- substitutional C at the Ti site 0.8 Å below the Si/Ti-terminated TiSi(210) surface, axes b < c < a, C relaxes off the site: rev-vdW-DF2 (remark: this method missed its lab check on pure metals; run without spin, though it may be magnetic; metastable, as the impurity lies lower away from the site) substitution energy of C for Ti (C referenced to gas-phase CH₄ minus 2 H₂, Ti to solid Ti) 4.91 eV, segregation energy E_seg with respect to the same type of site at a depth of 5.1 Å (negative if this site is favoured) -0.56 eV
- Ni in place of one Ti atom 2.2 Å below the TiN(100) surface: BEEF-vdW on rescaled rev-vdW-DF2 geometries (remark: the same calculation in rev-vdW-DF2 missed its lab check on pure metals) substitutional formation energy referenced to ferromagnetic solid Ni and to solid Ti 3.86 eV, segregation energy E_seg with respect to the same type of site at a depth of 4.2 Å (negative if this site is favoured) -0.42 eV